crystal  symmetry  case  theory  adsorption energy E_ads of CH3 on a surface anion [eV]
V7SiO20 (100) surface  P-1  on: anion  r2SCAN+U  -1.40
NiTi11O24 (100) surface  Immm  on: anion  r2SCAN+U  -1.75